With DFT (r2SCAN), we obtain for a (112̄0)-oriented surface of vanadium trioxide (V₂O₃) (R3̄) (film 7.2 angstroms in thickness) (remark: doubtful) an ionization energy of 4.22 eV.